Simulation summary

According to r2SCAN ΔSCF on r2SCAN+rVV10 geometries, an O atom (bonded to H and C, and to Al of the surface) of intact adsorbed tBuOH on Al$_{2}$O$_{3}$ (amorphous, 7.2 surface OH per nm²) (surface concentration Γ = 0.90 nm⁻²) (remark: not checked against measurements; one small patch, and a learned potential made the glass; the surface is metastable, as it has a lower form) has a core-level O 1s binding-energy shift (relative to O bonded to H and C in gaseous tBuOH) of 1.00 eV, an initial-state part of the O 1s shift (relative to O bonded to H and C in gaseous tBuOH) of 2.16 eV and a final-state (screening) part of the O 1s shift (relative to O bonded to H and C in gaseous tBuOH) of -1.16 eV.
At the r2SCAN ΔSCF level, an O atom (neighbours Zn at 1.98 Å (which has 4 O), Zn at 1.99 Å (5 O), In at 2.12 Å (6 O), In at 2.26 Å (5 O)) in amorphous In-Ga-Zn oxide (In:Ga:Zn = 3:1:2) (defect-free, quenched sample 6) (remark: not checked against measurements; a learned potential made the glass) shows a XPS chemical shift ΔE$_{b}$ of the O 1s level relative to its mean in the defect-free film of 0.02 eV.
At the HSE06 ΔSCF on r2SCAN+rVV10 geometries level, an O atom (in C6H17HfN2O; bonded to H and Hf, and to Hf of the surface) of the adsorbed product of the step O-Hf(NEtMe)3* + H2O → O-Hf(NEtMe)2(OH)* + HNEtMe (earlier: Hf(NEtMe)4 binds at O-H and loses NEtMe as HNEtMe) on hydroxylated m-HfO$_{2}$($\bar{1}$11) slab with 2.3 singly coordinated and 2.3 bridge-bonded OH groups per nm² of surface (surface concentration Γ = 0.76 nm⁻²) (remark: not checked against measurements; the product may have lower forms) shows an O 1s binding energy shift relative to O bonded to 2 H in gas-phase H$_{2}$O of -2.57 eV.
At the r2SCAN ΔSCF on r2SCAN+rVV10 geometries level, an O atom (in CH3O3S; bonded to S, and to 3 Mg of the surface) of the adsorbed product of the step OH* + MeSO3H → O3SMe* + H2O on OH-terminated MgO(111) with a bridging OH density of 13.1 nm⁻² (surface concentration Γ = 1.09 nm⁻²) (remark: not checked against measurements; the product may have lower forms) shows an O 1s core-level shift vs. S-bonded O in gaseous MeSO3H of -2.89 eV, an initial-state part of the O 1s shift (relative to O bonded to S in gaseous MeSO3H) of -1.48 eV and a final-state (screening) part of the O 1s shift (relative to O bonded to S in gaseous MeSO3H) of -1.41 eV.
At the HSE06 ΔSCF on r2SCAN geometries level, an O atom (neighbours Ga at 1.85 Å (which has 4 O), In at 2.07 Å (5 O), Zn at 2.07 Å (5 O)) in InGaZnO$_{4}$ (amorphous, low density, 5.24 g/cm³) (defect-free, melt-quenched sample 2) (remark: not checked against measurements; a learned potential made the glass) shows a XPS chemical shift ΔE$_{b}$ of the O 1s level relative to its mean in the defect-free film of -0.31 eV.
According to PBEsol ΔSCF on r2SCAN geometries, an O atom (bonded to 3 Hf at 2.06 to 2.22 Å; 3.0 Å from the defect's centre; 3.2 Å into the monoclinic HfO2(001) from the electrode's outer plane) at interstitial O (2.1 Å into the monoclinic HfO2(001) from the electrode's outer plane) in a stack of monoclinic HfO$_{2}$(001) film with Ti$_{3}$AlC(001) top and bottom electrodes (remark: atoms' shifts narrowly missed their lab check; one small model of the interface; includes a wider rearrangement of the stack; the stack's own moments are left out) has an O 1s BE shift vs. the same atom without the defect of -0.19 eV, an initial-state O 1s binding energy shift relative to the same atom in the defect-free structure of -0.23 eV and a final-state component of the O 1s CLS vs. the same atom in the defect-free cell of 0.04 eV.
According to r2SCAN ΔSCF, $\mathrm{Ge_{Hf}}$ in ordered Hf$_{0.5}$Zr$_{0.5}$O$_{2}$ [Pc] (polar orthorhombic phase, Hf and Zr in alternate (001) planes, charge 0, atom: O with 1 Ge at 1.86 Å, 1 Hf at 2.22 Å and 1 Zr at 2.26 Å, 1.9 Å from the defect) (remark: such values missed their lab check) has an O 1s binding energy shift with respect to the corresponding site in the pristine bulk of 0.28 eV, an O 1s binding energy minus its site-averaged value in the defect-free lattice of 0.06 eV, an initial-state component of the oxygen 1s XPS chemical shift, referenced to the same crystallographic site in the defect-free host of 0.35 eV and a final-state term of the O 1s CLS (referenced to the equivalent site in the defect-free bulk) of -0.07 eV.
At the HSE06 ΔSCF on r2SCAN geometries level, an O atom (neighbours Zn at 1.93 Å (which has 4 O), Zn at 1.96 Å (4 O), In at 2.09 Å (6 O)) in amorphous In-Ga-Zn-O (In:Ga:Zn = 5:1:6) (defect-free, melt-quenched sample 3) (remark: not checked against measurements; a learned potential made the glass) shows a XPS chemical shift ΔE$_{b}$ of the O 1s level relative to its mean in the defect-free film of -0.76 eV.
At the PBEsol ΔSCF on r2SCAN geometries level, an added O atom (bonded to 1 Al at 1.87 Å and 2 Ti at 1.88 to 2.10 Å; 2.1 Å into the amorphous Al2O3 from the electrode's outer plane) at interstitial O (2.1 Å into the amorphous Al2O3 from the electrode's outer plane) in a stack of amorphous Al2O3 between TiN(001) electrodes with 5.2 more O per nm² (remark: atoms' shifts narrowly missed their lab check; one small model of the interface; the stack has a lower, rebuilt form; includes a wider rearrangement of the stack; atoms move off their sites; the shift's zero is unsure by a few tenths of an eV) shows an O 1s binding energy shift with respect to the average in defect-free amorphous Al$_{2}$O$_{3}$ at 3–5.5 Å from the metal of 0.02 eV, an O 1s initial-state BE shift relative to the average for atoms between 3 and 5.5 Å from the metal in pristine amorphous Al$_{2}$O$_{3}$ of 1.22 eV and a final-state contribution to the O 1s core-level shift relative to the average line 3 to 5.5 Å from the metal in defect-free amorphous Al$_{2}$O$_{3}$ of -1.20 eV.
According to r2SCAN ΔSCF on HSE06 geometries, an O atom (bonded to 2 Si at 1.61 to 1.62 Å with an angle of 170°; 2.3 Å from the defect's centre; 2.1 Å into the amorphous SiO2 from the interface) at an O vacancy (charge 0; 0.2 Å into the amorphous SiO2 from the interface) in a stack of (001)Si/SiO$_{2}$ structure (model no. 2) (remark: atoms' shifts narrowly missed their lab check; one small model of the interface) has an O 1s core-electron binding energy shift (ΔCEBE), zeroed at the interior average of the amorphous SiO$_{2}$ film without the defect of -0.47 eV.
According to r2SCAN ΔSCF on HSE06 geometries, an O atom (bonded to 2 Ga at 1.87 to 1.96 Å and 1 In at 2.24 Å; 2.7 Å from the defect's centre; 2.5 Å into the amorphous InGa3Zn2O8 from the interface) at an O vacancy (charge 0; 2.5 Å into the amorphous InGa3Zn2O8 from the interface) in a stack of amorphous InGa$_{3}$Zn$_{2}$O$_{8}$ with an amorphous HfO$_{2}$ overlayer (remark: atoms' shifts narrowly missed their lab check; one small model of the interface) has an O 1s core-electron binding energy shift (ΔCEBE), zeroed at the interior average of the amorphous InGa$_{3}$Zn$_{2}$O$_{8}$ film without the defect of -0.38 eV.
At the r2SCAN ΔSCF level, $\mathrm{Ga_{i}}$ in β-Ga$_{2}$O$_{3}$ (charge +3, on the Ga site with 6 O at 1.94 to 2.08 Å, atom: O with 4 Ga at 1.87 to 2.18 Å, 1.9 Å from the defect) (remark: such values missed their lab check) shows an O 1s binding energy shift with respect to the corresponding site in the pristine bulk of 1.35 eV, an O 1s binding energy minus its site-averaged value in the defect-free lattice of 1.45 eV, an initial-state component of the oxygen 1s XPS chemical shift, referenced to the same crystallographic site in the defect-free host of 1.45 eV and a final-state term of the O 1s CLS (referenced to the equivalent site in the defect-free bulk) of -0.10 eV.